Simulation summary

| formula | symmetry | functional | remark | energy of mixing ΔE_mix (reference states: BaLa2O4 and BaLa2S4, both in space group Fd-3m) [meV/atom] |
|---|---|---|---|---|
| Ba2La4S5O3 | Cm | PBEsol | doubtful: the cell and its end members may not have kept one structure | 20.06 |